{"formula": "LaRh5Sb2", "sg": "Immm", "xc": "r2SCAN", "C11 [GPa]": 193, "C12 [GPa]": 114, "C13 [GPa]": 116, "C22 [GPa]": 277, "C23 [GPa]": 136, "C33 [GPa]": 228}
{"formula": "F5 O1 Os1", "sg": "Pnma", "xc": "r2SCAN+rVV10", "Os–O nearest-neighbor distance [Å]": 1.66, "Os–F nearest-neighbor distance [Å]": 1.85}